r2SCAN predicts that ZrVB2 in No. 38 has an abs. cross section per particle volume (small sphere in water, 400–700 nm) of 12 μm²/μm³ and an abs. cross section per particle volume (small sphere in water, 700–1350 nm) of 4.1 μm²/μm³. r2SCAN+rVV10 predicts that TiTaSe4 in No. 10 has an abs. cross section per particle volume (small sphere in water, 400–700 nm) of 18 μm²/μm³ and an abs. cross section per particle volume (small sphere in water, 700–1350 nm) of 6.7 μm²/μm³. r2SCAN gives Zr8Ga2C3N3 in No. 164 an abs. cross section per particle volume (small sphere in water, 400–700 nm) of 19 μm²/μm³ and an abs. cross section per particle volume (small sphere in water, 700–1350 nm) of 5.2 μm²/μm³. r2SCAN+rVV10 gives BiIn4SnSe8 in No. 160 an abs. cross section per particle volume (small sphere in water, 400–700 nm) of 6.0 μm²/μm³ and an abs. cross section per particle volume (small sphere in water, 700–1350 nm) of 5.0 μm²/μm³. r2SCAN predicts that RuRhSn4 in No. 140 has an abs. cross section per particle volume (small sphere in water, 400–700 nm) of 14 μm²/μm³ and an abs. cross section per particle volume (small sphere in water, 700–1350 nm) of 6.2 μm²/μm³. r2SCAN gives CaMnRhSi2 in I-4m2 an abs. cross section per particle volume (small sphere in water, 400–700 nm) of 17 μm²/μm³ and an abs. cross section per particle volume (small sphere in water, 700–1350 nm) of 6.4 μm²/μm³. r2SCAN predicts that CrAgAu6 in P4/mmm has an abs. cross section per particle volume (small sphere in water, 400–700 nm) of 26 μm²/μm³ and an abs. cross section per particle volume (small sphere in water, 700–1350 nm) of 2.9 μm²/μm³. r2SCAN gives Hf3Cu2 in I4/mmm an abs. cross section per particle volume (small sphere in water, 400–700 nm) of 14 μm²/μm³ and an abs. cross section per particle volume (small sphere in water, 700–1350 nm) of 6.4 μm²/μm³. r2SCAN predicts that HfRhAl in No. 189 has an abs. cross section per particle volume (small sphere in water, 400–700 nm) of 12 μm²/μm³ and an abs. cross section per particle volume (small sphere in water, 700–1350 nm) of 5.8 μm²/μm³. r2SCAN+rVV10 gives AuSn4As2 in No. 2 an abs. cross section per particle volume (small sphere in water, 400–700 nm) of 12 μm²/μm³ and an abs. cross section per particle volume (small sphere in water, 700–1350 nm) of 3.3 μm²/μm³. r2SCAN gives PdAu8Zn2 in No. 12 an abs. cross section per particle volume (small sphere in water, 400–700 nm) of 27 μm²/μm³ and an abs. cross section per particle volume (small sphere in water, 700–1350 nm) of 2.4 μm²/μm³. r2SCAN gives Pt5InAs in No. 123 an abs. cross section per particle volume (small sphere in water, 400–700 nm) of 13 μm²/μm³ and an abs. cross section per particle volume (small sphere in water, 700–1350 nm) of 2.5 μm²/μm³. r2SCAN predicts that Pd14InSb in No. 123 has an abs. cross section per particle volume (small sphere in water, 400–700 nm) of 18 μm²/μm³ and an abs. cross section per particle volume (small sphere in water, 700–1350 nm) of 4.0 μm²/μm³. r2SCAN gives La4RuPd2 in No. 12 an abs. cross section per particle volume (small sphere in water, 400–700 nm) of 16 μm²/μm³ and an abs. cross section per particle volume (small sphere in water, 700–1350 nm) of 5.5 μm²/μm³. r2SCAN+rVV10 predicts that LaY3Bi4 in No. 65 has an abs. cross section per particle volume (small sphere in water, 400–700 nm) of 11 μm²/μm³ and an abs. cross section per particle volume (small sphere in water, 700–1350 nm) of 4.2 μm²/μm³. r2SCAN predicts that Ta2Cr3Si in No. 166 has an abs. cross section per particle volume (small sphere in water, 400–700 nm) of 11 μm²/μm³ and an abs. cross section per particle volume (small sphere in water, 700–1350 nm) of 3.2 μm²/μm³.